{"formula": "orthorhombic Mn2Fe5Si8O24", "sg": "Pnnm", "xc": "HSE06", "maximum magnitude of the atomic-sphere moment μ(Mn) [Bohr magnetons]": 4.15, "maximum magnitude of the atomic-sphere moment μ(Fe) [Bohr magnetons]": 3.96, "maximum magnitude of the atomic-sphere moment μ(O) [Bohr magnetons]": 0.31}